Relaxed structures from a DFT study of Al on Ga's site at the As core of the 30° Shockley partial in GaAs (F-43m)

They can include metastable forms and reference structures, such as a clean host or a free molecule. Learned potentials proposed many of the starting structures, and made any amorphous part.

The defect in the dipole's cell (AlAs288Ga287), relaxed in r2SCAN:
576
Lattice="21.4436 -19.6645 0.9696 20.3312 19.6645 -0.8532 0 0 16.0337" pbc="T T T"
As 12.495 9.408 -0.36
Ga 28.723 10.223 -0.287
As 17.196 6.133 -0.183
As 24.151 6.121 -0.152
Ga 19.517 6.941 -0.151
Ga 26.458 6.935 -0.206
As 19.489 9.394 -0.164
As 26.427 9.387 -0.21
Ga 14.83 10.216 -0.233
Ga 21.806 10.206 -0.158
As 14.856 12.676 -0.206
Ga 24.116 13.477 -0.15
As 21.913 2.85 -0.072
Ga 17.261 3.682 -0.118
Ga 24.218 3.669 -0.098
As 21.806 12.661 -0.122
Ga 17.188 13.488 -0.132
As 24.138 15.931 -0.076
Ga 22.025 0.398 0.045
As 17.252 15.943 -0.046
Ga 19.583 16.778 -0.02
As 12.969 -0.455 0.141
Ga 15.214 0.415 0.053
Ga 26.861 -2.858 0.237
Ga 12.988 -2.917 0.287
As 29.295 -6.936 0.402
As 31.643 -3.585 0.395
Ga 10.73 -6.306 0.47
Ga 31.624 -6.067 0.495
As 10.758 -3.896 0.476
As 8.393 -7.008 0.596
Ga 6.101 -2.901 0.72
Ga 34 -2.807 0.861
As 6.14 -0.426 0.86
Ga 3.902 0.443 0.966
As 41.225 -0.424 1.099
Ga 38.936 0.412 1.16
As 4.22 2.886 1.204
As 34.163 -0.365 1.279
Ga 6.58 3.688 1.263
As 6.637 6.146 1.369
Ga 34.489 3.747 1.505
As 34.527 6.189 1.535
Ga 8.984 6.933 1.554
Ga 11.329 10.256 1.618
As 11.428 2.806 1.682
As 32.19 2.994 1.674
As 13.689 6.131 1.721
Ga 29.909 6.994 1.671
As 29.892 9.434 1.694
As 9.582 -0.621 1.763
Ga 13.744 3.675 1.8
Ga 27.68 3.677 1.85
As 27.622 6.133 1.79
Ga 16.017 6.946 1.805
As 16.001 9.402 1.785
As 22.962 9.388 1.842
Ga 18.327 10.213 1.838
Ga 25.272 10.201 1.804
As 25.264 12.652 1.835
As 18.433 2.857 1.91
As 25.382 2.854 1.91
Ga 20.746 3.67 1.92
As 20.68 6.123 1.862
Ga 22.993 6.935 1.853
As 18.341 12.669 1.875
Ga 20.66 13.487 1.893
As 23.219 -0.421 2.048
As 30.043 -0.409 1.954
Ga 25.52 0.401 2.009
As 20.711 15.943 1.977
Ga 23.026 16.774 1.958
As 16.277 -0.415 2.114
Ga 11.767 0.393 2.077
Ga 18.576 0.408 2.069
As 18.731 -16.789 2.208
Ga 21.042 -15.957 2.175
As 21.043 -3.686 2.19
Ga 16.409 -2.868 2.217
Ga 23.356 -2.871 2.192
As 21.106 -13.502 2.251
Ga 16.498 -12.669 2.312
Ga 23.426 -12.684 2.261
As 16.502 -10.219 2.335
As 23.449 -10.227 2.289
Ga 18.811 -9.405 2.291
Ga 25.774 -9.414 2.332
As 18.789 -6.953 2.274
As 25.767 -6.957 2.306
Ga 21.101 -6.138 2.257
As 14.117 -3.704 2.307
As 28.052 -3.679 2.285
Ga 30.373 -2.821 2.321
Ga 14.156 -6.158 2.352
Ga 28.093 -6.135 2.378
Ga 9.557 -3.01 2.407
Ga 32.17 0.654 2.377
As 30.45 -10.257 2.484
Ga 11.876 -9.442 2.466
As 11.862 -6.999 2.495
As 32.794 -6.933 2.535
Ga 7.235 -6.201 2.615
As 7.252 -3.757 2.669
Ga 7.494 0.416 2.747
Ga 35.136 -6.149 2.757
As 35.191 -3.692 2.843
Ga 37.547 -2.89 2.937
As 2.834 -0.425 2.975
Ga 0.55 0.421 3.036
As 37.791 -0.436 3.146
Ga 35.508 0.366 3.243
As 7.796 2.83 3.259
As 35.617 2.856 3.46
Ga 10.172 3.587 3.611
As 10.165 6.073 3.594
Ga 33.379 6.988 3.56
As 12.495 9.407 3.65
Ga 31.084 3.846 3.689
As 31.05 6.261 3.679
Ga 12.494 6.932 3.7
Ga 28.737 10.222 3.718
As 14.928 2.855 3.847
As 28.841 2.86 3.841
As 17.19 6.126 3.826
Ga 26.465 6.946 3.8
As 19.491 9.393 3.844
As 26.433 9.398 3.797
Ga 14.827 10.221 3.777
As 14.847 12.683 3.806
As 21.918 2.853 3.934
Ga 17.255 3.672 3.895
Ga 24.22 3.669 3.909
As 24.16 6.124 3.854
Ga 19.513 6.938 3.858
Ga 21.808 10.209 3.851
As 21.818 12.666 3.884
Ga 17.18 13.489 3.882
Ga 24.131 13.486 3.857
As 24.182 15.946 3.93
Ga 22.061 0.402 4.043
Ga 28.913 0.379 3.979
As 17.235 15.944 3.974
Ga 19.562 16.775 3.995
As 19.767 -0.418 4.064
As 26.627 -0.423 4.057
Ga 15.058 0.411 4.088
As 22.185 -16.782 4.173
Ga 17.578 -15.964 4.23
Ga 24.513 -15.951 4.185
As 17.578 -3.69 4.218
As 24.531 -3.692 4.22
Ga 19.879 -2.869 4.185
As 12.734 -0.435 4.199
As 17.639 -13.505 4.298
As 24.584 -13.497 4.269
Ga 19.949 -12.683 4.264
Ga 26.916 -12.684 4.332
As 19.965 -10.227 4.292
Ga 22.281 -9.411 4.29
As 15.328 -6.964 4.34
As 22.265 -6.956 4.271
Ga 17.631 -6.142 4.28
Ga 24.586 -6.145 4.295
Ga 12.941 -2.884 4.3
Ga 26.849 -2.867 4.253
As 13.05 -10.241 4.438
As 26.95 -10.223 4.351
Ga 15.349 -9.412 4.351
As 29.299 -6.933 4.409
As 31.66 -3.583 4.4
Ga 29.285 -9.406 4.46
Ga 10.671 -6.142 4.487
Ga 31.63 -6.066 4.501
As 10.638 -3.662 4.5
As 8.384 -6.994 4.604
Ga 6.17 -2.902 4.722
As 6.417 -0.438 4.817
Ga 34.041 -2.845 4.854
Ga 4.091 0.417 4.938
Ga 32.256 0.649 4.86
As 41.154 -0.424 5.128
Ga 38.866 0.415 5.202
As 4.25 2.874 5.202
As 34.38 -0.431 5.274
Ga 6.597 3.679 5.261
As 6.647 6.14 5.365
Ga 34.511 3.752 5.484
As 34.535 6.193 5.544
As 32.228 2.974 5.637
Ga 8.987 6.931 5.558
Ga 11.329 10.257 5.625
As 11.385 2.787 5.715
As 13.678 6.115 5.735
Ga 29.903 7.004 5.71
As 29.89 9.441 5.714
Ga 13.724 3.652 5.816
Ga 27.671 3.682 5.828
As 27.617 6.138 5.798
Ga 16.011 6.937 5.814
As 15.998 9.395 5.791
Ga 18.326 10.208 5.845
Ga 25.27 10.196 5.813
As 25.258 12.646 5.849
As 30.243 -0.352 5.948
As 18.439 2.857 5.916
As 25.375 2.854 5.919
Ga 20.75 3.67 5.927
As 20.682 6.122 5.868
Ga 22.995 6.934 5.858
As 22.961 9.386 5.85
As 18.344 12.664 5.879
Ga 20.663 13.486 5.896
Ga 18.594 0.408 6.041
Ga 25.483 0.401 6.047
As 20.718 15.942 5.974
Ga 23.034 16.781 5.951
As 16.303 -0.421 6.061
As 23.192 -0.424 6.075
As 18.716 -16.787 6.221
Ga 21.032 -15.955 6.187
As 21.04 -3.687 6.205
Ga 16.411 -2.873 6.21
Ga 23.351 -2.874 6.204
As 21.101 -13.5 6.261
Ga 16.504 -12.667 6.318
Ga 23.421 -12.676 6.271
As 16.504 -10.217 6.348
As 23.45 -10.221 6.298
Ga 18.812 -9.405 6.302
Ga 25.777 -9.406 6.343
As 18.787 -6.952 6.288
As 25.776 -6.948 6.314
Ga 14.161 -6.162 6.346
Ga 21.099 -6.14 6.27
As 14.119 -3.709 6.285
As 28.076 -3.66 6.289
Ga 30.402 -2.785 6.319
Ga 11.625 0.385 6.273
Ga 11.877 -9.445 6.441
As 11.865 -7.003 6.436
Ga 28.105 -6.121 6.384
As 30.451 -10.258 6.49
As 32.79 -6.932 6.546
Ga 7.228 -6.214 6.633
Ga 9.524 -3.009 6.625
As 7.226 -3.774 6.715
Ga 35.131 -6.147 6.777
As 35.176 -3.688 6.879
As 2.872 -0.417 6.914
Ga 7.351 0.435 6.947
Ga 37.527 -2.878 6.958
Ga 0.582 0.421 6.991
As 37.707 -0.418 7.202
As 9.516 -0.615 7.256
Ga 35.411 0.444 7.334
As 7.758 2.855 7.288
As 35.601 2.901 7.48
Ga 10.148 3.606 7.632
As 10.155 6.085 7.606
Ga 33.372 6.993 7.567
Ga 31.086 3.727 7.675
As 31.07 6.18 7.677
Ga 12.489 6.936 7.709
As 12.495 9.408 7.657
Ga 28.723 10.223 7.73
As 28.814 2.884 7.839
As 17.197 6.133 7.834
Ga 26.458 6.935 7.811
As 26.427 9.386 7.807
Ga 14.83 10.216 7.784
As 14.856 12.676 7.811
Ga 29 0.439 7.912
As 14.948 2.853 7.853
As 21.913 2.85 7.945
Ga 17.262 3.682 7.899
Ga 24.219 3.669 7.919
As 24.152 6.121 7.865
Ga 19.517 6.941 7.866
As 19.49 9.394 7.853
Ga 21.806 10.206 7.859
As 21.806 12.661 7.894
Ga 17.188 13.488 7.885
Ga 24.116 13.477 7.866
As 24.138 15.931 7.941
As 26.7 -0.411 8.033
As 17.252 15.943 7.97
Ga 19.583 16.778 7.997
As 19.724 -0.416 8.082
Ga 15.215 0.414 8.07
Ga 22.026 0.398 8.062
As 22.193 -16.783 8.172
Ga 17.579 -15.959 8.247
Ga 24.522 -15.954 8.182
As 17.561 -3.685 8.228
As 24.541 -3.685 8.226
Ga 19.866 -2.867 8.195
As 12.97 -0.456 8.159
As 17.639 -13.501 8.31
As 24.588 -13.499 8.268
Ga 19.949 -12.682 8.275
Ga 26.922 -12.694 8.334
As 19.969 -10.226 8.301
Ga 22.285 -9.408 8.299
As 22.272 -6.954 8.279
Ga 17.619 -6.139 8.29
Ga 24.592 -6.139 8.302
Ga 12.988 -2.918 8.305
Ga 26.861 -2.859 8.254
As 13.028 -10.221 8.446
As 26.951 -10.23 8.357
Ga 15.337 -9.412 8.36
As 15.312 -6.96 8.352
As 29.295 -6.936 8.418
As 31.643 -3.585 8.412
Ga 29.284 -9.41 8.467
Ga 10.73 -6.306 8.487
Ga 31.624 -6.067 8.512
As 10.758 -3.897 8.493
As 8.393 -7.008 8.613
Ga 6.1 -2.901 8.737
Ga 34 -2.807 8.878
As 6.141 -0.426 8.876
Ga 3.902 0.443 8.983
As 41.225 -0.423 9.115
Ga 38.935 0.412 9.176
As 4.22 2.886 9.22
As 34.163 -0.365 9.295
Ga 6.581 3.689 9.284
As 6.637 6.146 9.386
Ga 34.489 3.747 9.522
As 34.526 6.189 9.552
Ga 8.982 6.932 9.574
Ga 11.329 10.256 9.634
As 11.427 2.81 9.699
As 32.19 2.994 9.691
As 13.69 6.132 9.739
Ga 29.909 6.994 9.688
As 29.892 9.434 9.711
As 9.583 -0.622 9.781
Ga 13.743 3.676 9.815
As 27.622 6.133 9.807
Ga 16.018 6.946 9.823
As 16.002 9.402 9.802
Ga 25.271 10.2 9.821
As 18.433 2.857 9.928
As 25.382 2.854 9.927
Ga 20.746 3.67 9.937
Ga 27.68 3.677 9.866
As 20.68 6.123 9.879
Ga 22.993 6.935 9.87
As 22.962 9.388 9.859
Ga 18.327 10.213 9.855
As 18.341 12.669 9.891
As 25.264 12.652 9.852
Ga 20.66 13.487 9.91
As 30.043 -0.409 9.971
Ga 25.52 0.401 10.026
As 20.71 15.943 9.994
Ga 23.026 16.774 9.975
As 16.277 -0.415 10.131
As 23.219 -0.421 10.065
Ga 11.766 0.397 10.093
Ga 18.576 0.408 10.087
As 18.731 -16.789 10.225
Ga 21.042 -15.957 10.192
As 21.043 -3.686 10.207
Ga 16.409 -2.868 10.234
Ga 23.356 -2.871 10.209
As 21.106 -13.502 10.268
Ga 16.498 -12.67 10.328
Ga 23.426 -12.684 10.278
As 23.449 -10.227 10.306
Ga 18.811 -9.406 10.307
Ga 25.774 -9.414 10.35
As 18.789 -6.953 10.291
As 25.767 -6.957 10.323
Ga 21.101 -6.138 10.274
As 14.117 -3.704 10.324
As 28.052 -3.679 10.301
Ga 30.373 -2.822 10.338
As 16.502 -10.22 10.351
Ga 14.156 -6.159 10.368
Ga 28.093 -6.135 10.395
Ga 9.557 -3.011 10.425
Ga 32.17 0.654 10.393
As 30.45 -10.257 10.501
Ga 11.876 -9.442 10.483
As 11.862 -6.999 10.512
As 32.794 -6.933 10.552
Ga 7.234 -6.202 10.632
As 7.252 -3.757 10.686
Ga 35.136 -6.149 10.774
Ga 7.495 0.416 10.763
As 35.191 -3.692 10.86
Ga 37.547 -2.89 10.954
As 2.833 -0.425 10.992
Ga 0.549 0.421 11.052
As 37.791 -0.436 11.163
Ga 35.508 0.366 11.26
As 7.797 2.829 11.276
As 35.617 2.856 11.476
Ga 10.172 3.589 11.625
As 10.164 6.074 11.612
Ga 33.379 6.988 11.577
Ga 31.084 3.846 11.706
As 31.05 6.261 11.696
Ga 12.493 6.933 11.717
As 12.495 9.407 11.666
Ga 28.737 10.222 11.735
As 17.19 6.126 11.843
Ga 26.465 6.946 11.816
As 26.432 9.398 11.814
Ga 14.827 10.221 11.794
As 14.847 12.683 11.823
As 14.927 2.855 11.864
As 28.841 2.86 11.858
Ga 17.254 3.672 11.912
Ga 24.22 3.669 11.925
As 24.16 6.123 11.871
Ga 19.513 6.938 11.875
As 19.491 9.393 11.861
Ga 21.808 10.209 11.868
As 21.817 12.666 11.901
Ga 17.18 13.489 11.899
Ga 24.131 13.486 11.874
As 24.182 15.946 11.947
Ga 28.913 0.379 11.996
As 21.918 2.853 11.951
As 17.235 15.944 11.991
Ga 19.562 16.775 12.012
As 19.767 -0.418 12.081
As 26.627 -0.423 12.074
Ga 15.057 0.411 12.105
Ga 22.061 0.402 12.059
As 22.184 -16.782 12.19
Ga 17.578 -15.964 12.247
Ga 24.512 -15.951 12.201
As 17.578 -3.69 12.234
As 24.531 -3.692 12.237
Ga 19.879 -2.869 12.202
As 12.732 -0.436 12.215
As 17.639 -13.505 12.315
As 24.584 -13.497 12.285
Ga 19.949 -12.684 12.28
Ga 26.916 -12.684 12.35
As 19.965 -10.227 12.309
Ga 22.281 -9.411 12.306
As 22.265 -6.956 12.288
Ga 17.631 -6.142 12.296
Ga 24.586 -6.145 12.312
Ga 12.941 -2.885 12.316
Ga 26.849 -2.867 12.27
As 26.95 -10.223 12.368
Ga 15.349 -9.413 12.368
As 15.328 -6.964 12.357
As 29.299 -6.933 12.426
As 31.66 -3.583 12.417
As 13.05 -10.241 12.454
Ga 29.285 -9.406 12.477
Ga 10.671 -6.143 12.504
Ga 31.63 -6.066 12.518
As 10.638 -3.663 12.517
As 8.384 -6.994 12.62
Ga 6.17 -2.902 12.739
As 6.415 -0.438 12.833
Ga 34.041 -2.845 12.871
Ga 32.256 0.649 12.877
Ga 4.089 0.417 12.954
As 41.153 -0.425 13.145
Ga 38.866 0.415 13.219
As 4.247 2.874 13.218
As 34.38 -0.432 13.291
Ga 6.593 3.677 13.275
As 6.648 6.139 13.383
Ga 34.511 3.752 13.501
As 34.535 6.192 13.561
Ga 8.989 6.932 13.578
Ga 11.328 10.257 13.642
As 11.383 2.793 13.734
As 32.228 2.974 13.654
Ga 29.903 7.004 13.726
As 29.89 9.441 13.731
Ga 13.722 3.651 13.832
Ga 27.671 3.682 13.845
As 13.677 6.115 13.752
As 27.617 6.138 13.815
Ga 16.009 6.937 13.831
As 15.998 9.395 13.807
Ga 25.27 10.196 13.83
As 18.438 2.857 13.933
As 25.375 2.854 13.936
Ga 20.75 3.67 13.944
As 20.682 6.122 13.885
Ga 22.995 6.934 13.874
As 22.961 9.386 13.867
Ga 18.326 10.208 13.862
As 25.258 12.646 13.866
As 18.343 12.664 13.896
Ga 20.663 13.486 13.913
As 30.243 -0.352 13.965
As 20.718 15.942 13.991
Ga 23.034 16.78 13.968
As 16.302 -0.421 14.078
As 23.192 -0.423 14.092
Ga 18.594 0.408 14.058
Ga 25.483 0.401 14.064
As 18.716 -16.787 14.238
Ga 21.032 -15.955 14.204
As 21.04 -3.687 14.222
Ga 16.411 -2.873 14.227
Ga 23.351 -2.873 14.221
As 21.101 -13.5 14.278
Ga 16.504 -12.667 14.335
Ga 23.421 -12.676 14.288
As 23.45 -10.221 14.314
Ga 18.812 -9.405 14.319
As 18.787 -6.952 14.305
As 25.776 -6.948 14.331
Ga 21.099 -6.14 14.286
As 14.119 -3.709 14.302
As 28.076 -3.659 14.306
Ga 30.402 -2.784 14.336
Ga 11.627 0.389 14.286
As 16.504 -10.217 14.364
Ga 25.777 -9.406 14.36
Ga 14.161 -6.162 14.362
Ga 28.105 -6.121 14.401
As 30.451 -10.258 14.507
Ga 11.877 -9.445 14.458
As 11.865 -7.004 14.453
As 32.79 -6.932 14.563
Ga 9.525 -3.008 14.642
Ga 7.228 -6.214 14.65
As 7.226 -3.773 14.732
Ga 35.13 -6.147 14.794
As 35.176 -3.688 14.896
As 2.872 -0.417 14.931
Ga 37.527 -2.878 14.975
Ga 0.582 0.421 15.008
Ga 7.348 0.434 14.963
As 37.707 -0.418 15.219
As 9.516 -0.614 15.27
As 7.76 2.853 15.3
Ga 35.412 0.444 15.351
As 35.6 2.901 15.497
As 10.155 6.075 15.622
Ga 33.372 6.993 15.584
Al 10.145 3.596 15.658
Ga 31.086 3.727 15.692
As 31.07 6.18 15.694
Ga 12.486 6.936 15.725
Ga 29 0.44 15.929
As 14.947 2.853 15.869
As 28.814 2.884 15.856
As 19.724 -0.416 16.099
As 26.7 -0.411 16.05
As 22.193 -16.783 16.189
Ga 24.521 -15.954 16.199
As 17.561 -3.685 16.245
As 24.541 -3.685 16.243
Ga 19.866 -2.867 16.212
Ga 17.579 -15.959 16.264
As 17.639 -13.501 16.327
As 24.587 -13.499 16.285
Ga 19.949 -12.682 16.292
As 19.969 -10.226 16.318
Ga 22.285 -9.408 16.316
As 22.272 -6.954 16.296
Ga 17.619 -6.139 16.307
Ga 24.592 -6.139 16.319
Ga 26.922 -12.694 16.35
As 26.952 -10.23 16.374
Ga 15.337 -9.412 16.377
As 15.312 -6.959 16.369
As 13.028 -10.221 16.463
Ga 29.284 -9.409 16.484
